- Ag<sub>2</sub>Cu<sub>4</sub>In<sub>3</sub>PdSn<sub>2</sub> (Pm, no. 6): r²SCAN average nearest-neighbor distance around Ag (CN = 10) 2.876 Å, average nearest-neighbor distance around Pd (CN = 10) 2.838 Å
- AgAu<sub>3</sub>Hf (Amm2, no. 38): r²SCAN average nearest-neighbor distance around Ag (CN = 10) 2.898 Å